crystal & functional & remark & inverse interface capacitance with relaxed ions [m²/F] & added equivalent oxide thickness with relaxed ions [Å] \\
\hline
ScAlN$_{2}$(110)/Mo(110) junction & r2SCAN+rVV10 & an idealized interface; this method failed its lab check & -1.1 & -0.4 \\